{"compound": "Ca2Cu(AsO4)2·2H2O", "space_group": "P21/c", "method": "r2SCAN", "density [g/cm³]": 3.74, "energy above competing phases [meV/atom]": -3, "cohesive energy [eV/atom]": 4.46}
{"compound": "PbTa2S3", "space_group": "P-3m1", "method": "r²SCAN+rVV10", "density [g/cm³]": 9.42, "cohesive energy [eV/atom]": 5.72, "states at Fermi level [per eV per atom]": 0.451}
{"compound": "Mn5H2F8", "space_group": "P42/mnm", "method": "r²SCAN+U", "density [g/cm³]": 3.74, "energy above competing phases [meV/atom]": 29}
{"compound": "BaZnAsH", "space_group": "P3m1", "method": "PBE", "density [g/cm³]": 5.52, "energy above competing phases [meV/atom]": -101, "cohesive energy [eV/atom]": 2.78}
{"compound": "TlCd4AsSe4", "space_group": "Imm2", "method": "r²SCAN+rVV10", "density [g/cm³]": 6.02, "energy above competing phases [meV/atom]": 55, "cohesive energy [eV/atom]": 2.69}
{"compound": "Cs2CuAuS2", "space_group": "C2/m", "method": "r2SCAN", "density [g/cm³]": 4.96, "energy above competing phases [meV/atom]": 26, "cohesive energy [eV/atom]": 3.32}
{"compound": "ThCo2Sn2", "space_group": "P4/nmm", "method": "r2SCAN", "density [g/cm³]": 9.79, "energy above competing phases [meV/atom]": 89, "cohesive energy [eV/atom]": 4.64, "states at Fermi level [per eV per atom]": 0.57}
{"compound": "ThFe4As12", "space_group": "Im-3", "method": "r2SCAN", "density [g/cm³]": 7.93, "energy above competing phases [meV/atom]": -30, "cohesive energy [eV/atom]": 3.81}
{"compound": "Li2TiO3", "space_group": "Cmcm", "method": "PBE", "density [g/cm³]": 2.85, "cohesive energy [eV/atom]": 5.60, "measured": "Li2TiO3 (C2/c): density = 3.42 g/cm³"}
{"compound": "VP2O7", "space_group": "P21", "method": "r²SCAN+U", "density [g/cm³]": 3.34, "energy above competing phases [meV/atom]": 23}
{"compound": "CuMnF4", "space_group": "Pmc21", "method": "r²SCAN+rVV10", "density [g/cm³]": 5.10, "energy above competing phases [meV/atom]": 136, "cohesive energy [eV/atom]": 4.12}
{"compound": "Na(NH3)NH2", "space_group": "Cm", "method": "r2SCAN", "density [g/cm³]": 1.25, "cohesive energy [eV/atom]": 3.15}
{"compound": "KFe2GeAs", "space_group": "I4mm", "method": "r2SCAN", "density [g/cm³]": 4.54, "cohesive energy [eV/atom]": 3.52, "states at Fermi level [per eV per atom]": 0.378}
{"compound": "CePt3", "space_group": "Pm-3m", "method": "PBE", "density [g/cm³]": 16.60, "energy above competing phases [meV/atom]": -73, "cohesive energy [eV/atom]": 6.20, "states at Fermi level [per eV per atom]": 0.56}
{"compound": "La3Cr2N6", "space_group": "I4/mmm", "system": "no spin", "method": "r2SCAN", "density [g/cm³]": 6.82, "cohesive energy [eV/atom]": 5.47, "states at Fermi level [per eV per atom]": 0.62}
{"compound": "Ca3Cu2O4Cl2", "space_group": "I4/mmm", "method": "r2SCAN", "density [g/cm³]": 4.00, "energy above competing phases [meV/atom]": -6, "cohesive energy [eV/atom]": 4.77}